Computed values

MACE-MPA-0 (machine-learned potential) gives monoclinic Ca<sub>4</sub>Sn<sub>2</sub>S<sub>3</sub>O<sub>5</sub> (#6) (remark: doubtful: the cell and its end members may not have kept one structure) a mixing energy relative to Ca<sub>2</sub>SnO<sub>4</sub> and Ca<sub>2</sub>SnS<sub>4</sub> in the Pbam structure of 111.9 meV atom⁻¹.

HSE06 gives orthorhombic Ca<sub>2</sub>SnS<sub>2</sub>O<sub>2</sub> (#55) (remark: doubtful: the cell and its end members may not have kept one structure) a mixing energy relative to Ca<sub>2</sub>SnO<sub>4</sub> and Ca<sub>2</sub>SnS<sub>4</sub> in the Pbam structure of 209.6 meV atom⁻¹.